Calculated properties

Cd5S2SeTe2 in Cm by DFT-LDA (remark: doubtful: the gap is so narrow that the bands may be inverted) => average electron effective mass 0.04 m_e
Cs<sub>2</sub>PdS<sub>2</sub> in Immm, no. 71, point defect P<sub>S</sub>, substituted fraction x = 1/14 by GW (G0W0 from r2SCAN) => calculated widest band gap in the vicinity of the Fermi level 1.298 eV, calculated energy of the lowest unoccupied state relative to the highest occupied state 1.298 eV
(001)-oriented La<sub>2</sub>PdAl<sub>2</sub> surface in C2/m, no. 12, 9.2 Å thick by HISS => calculated band gap 0.0 eV
Y<sub>2</sub>AgCu<sub>4</sub>Ga<sub>3</sub> in C222, no. 21, point defect Si<sub>Ga</sub> (4-fold site), substituted fraction x = 1/9 by r2SCAN meta-GGA => substitution energy E<sub>sub</sub> 0.0 eV
MgMnIn4S8 in R3m, Ga substituting for In (4-fold site), 1 in 8 by DFT (PBEsol) (remark: not the ground state) => D(E) averaged from about 0.4 eV below to about 0.4 eV above E<sub>F</sub> 0.127 states/eV per atom, DOS spin polarization near E<sub>F</sub> 66.35 %, total magnetization of the cell 9.855 Bohr magnetons, largest local spin magnetic moment μ<sub>spin</sub> 4.234 Bohr magnetons
ordered Sb<sub>2</sub>Se<sub>0.5</sub>Te<sub>2.5</sub> in P2/m, no. 10 by MACE-MPA-0+D3(BJ) (machine-learned potential) => Hill shear modulus 17.60 GPa, Young's modulus E in the Hill approximation 45.32 GPa, Poisson's ratio (Voigt–Reuss–Hill average) 0.288
NbMo3S3Se5 in Cm by mBEEF => D(E) averaged from about 0.4 eV below to about 0.4 eV above E<sub>F</sub> 0.322 states/eV per atom
Nb<sub>2</sub>Ti<sub>3</sub>C<sub>5</sub> in C2/m, no. 12 by r2SCAN+SOC => heat of formation -0.9 eV/atom
orthorhombic SrCuO<sub>2</sub>, point defect Mn<sub>Cu</sub>, substituted fraction x = 1/8 by HSE03 => largest local spin magnetic moment μ<sub>spin</sub> 3.346 Bohr magnetons
SrY<sub>4</sub>In<sub>5</sub> in P4/mmm, no. 123 by r2SCAN+SOC (remark: doubtful: it includes the strain energy of another functional's geometry) => heat of formation -0.6 eV/atom
MgCoAs in Pnma, (110) surface, 8.4 Å film by r2SCAN meta-GGA (remark: doubtful) => surface energy 1.3 J/m²
In<sub>4</sub>SnO<sub>8</sub> in C2/m, no. 12, neutral point defect V<sub>O</sub> (next to 4 In), 26 atoms per supercell, pure elements as reference by HSE06 hybrid DFT (remark: doubtful: it includes the strain energy of another functional's geometry) => formation enthalpy 3.7 eV
cubic titanium carbide by HSE06 hybrid DFT => D(E) averaged from about 0.4 eV below to about 0.4 eV above E<sub>F</sub> 0.102 states/eV per atom
Y<sub>6</sub>FeSn<sub>2</sub> in P-62m, no. 189 by HSE06 hybrid DFT => D(E) averaged from about 0.2 eV below to about 0.2 eV above E<sub>F</sub> 0.282 states/eV per atom, DOS spin polarization near E<sub>F</sub> 6.04 %, largest local spin magnetic moment μ<sub>spin</sub> 3.064 Bohr magnetons
AgPd<sub>5</sub>Al<sub>9</sub> in R3, no. 146 by PET-MAD-S 1.6 (machine-learned potential) => incompressibility 122 GPa
Zn7S3Te3Se in Cm by DFT (PBEsol) => heat of formation -0.6 eV/atom
Mg2CdS3 in Fdd2, (010) surface, 18.1 Å film by HLE17 => calculated lowest direct bandgap 3.475 eV
BaZrWN<sub>4</sub> in P2<sub>1</sub>/m, no. 11, neutral point defect V<sub>Zr</sub>, 28 atoms per supercell, pure elements as reference by DFT (PBEsol) (remark: doubtful: the cell isn't fully relaxed) => formation enthalpy 10.0 eV
Ga2Al2As3Sb in Cm, neutral Ga vacancy (site 1 of 4), 48-atom cell, from the pure elements by DFT (PBEsol) (remark: doubtful) => formation enthalpy 3.2 eV
NbW3S7Se in Cm by r2SCAN+D3(BJ) => D(E) averaged from about 0.4 eV below to about 0.4 eV above E<sub>F</sub> 0.266 states/eV per atom
Ru2PtCuAl2 in Cmmm, neutral Al vacancy, 24-atom cell by r2SCAN meta-GGA => D(E) averaged from about 0.4 eV below to about 0.4 eV above E<sub>F</sub> 0.886 states/eV per atom
HfTi<sub>3</sub>V<sub>2</sub>Si<sub>4</sub>Ge<sub>2</sub> in Pmm2, no. 25 by optB86b-vdW => D(E) averaged from about 0.4 eV below to about 0.4 eV above E<sub>F</sub> 0.681 states/eV per atom
(110)-oriented WIr<sub>2</sub>Al surface in P4/mmm, no. 123, 6.0 Å thick by SCAN+rVV10 (remark: doubtful: it includes the strain energy of another functional's geometry) => surface energy 3.6 J/m²
Sr<sub>4</sub>In<sub>2</sub>Ga in R-3m, no. 166 by PET-MAD-S 1.6 (machine-learned potential) (remark: without LO-TO splitting) => highest optical phonon frequency at Γ 119 cm^-1
(001)-oriented Sc<sub>3</sub>GeS<sub>2</sub> surface in Immm, no. 71, 16.7 Å thick by HSE06 hybrid DFT (remark: doubtful: it includes the strain energy of another functional's geometry) => surface energy 1.1 J/m²
(001)-oriented La<sub>3</sub>Y<sub>2</sub>Au<sub>3</sub> surface in Immm, no. 71, 10.9 Å thick by DFT (PBEsol) => work function Φ 2.9 eV
Zr<sub>6</sub>CuGe<sub>2</sub> in P-62m, no. 189 by PET-OMat-S (machine-learned potential) => V/N 20 Å^3/atom
(10-10)-oriented Y<sub>2</sub>ZrIr<sub>3</sub> surface in P6<sub>3</sub>/mmc, no. 194, 14.6 Å thick by DFT-LDA => work function Φ 3.1 eV
ordered LuSe<sub>0.75</sub>S<sub>0.25</sub> in Pm-3m, no. 221 by DFT-LDA => D(E) averaged from about 0.4 eV below to about 0.4 eV above E<sub>F</sub> 0.440 states/eV per atom
PtPd<sub>3</sub>Ga<sub>4</sub> in R3, no. 146, point defect Al<sub>Ga</sub> (next to 6 Ga, 6 Pd and 1 Pt), substituted fraction x = 1/16 by DFT (PBEsol) => D(E) averaged from about 0.4 eV below to about 0.4 eV above E<sub>F</sub> 0.259 states/eV per atom
(110)-oriented Pd<sub>8</sub>Si<sub>2</sub>P surface in C2/m, no. 12, 7.7 Å thick by HSE06 hybrid DFT (remark: doubtful: it includes the strain energy of another functional's geometry) => surface energy 1.4 J/m²
(001)-oriented strontium orthosilicate surface in Fddd, no. 70, 16.1 Å thick by DFT (PBEsol) => EA 2.3 eV